First-principles data

LiCd2GaS4 (I-42m), neutral Ga vacancy, 32-atom cell by HSE06 → calculated widest band gap in the vicinity of the Fermi level 1.742 eV, calculated energy of the lowest unoccupied state relative to the highest occupied state 0.923 eV, net magnetic moment of the simulation cell (spin only) 3 μB, highest spin moment of any atom 0.410 μB
NiAuAgIn$_2$ intermetallic (P3m1), (11-20) surface plane, film 6.6 angstroms in thickness by HSE06 → density of states N(E) averaged over approximately E$_F$ ± 0.2 eV 0.480 states/eV per atom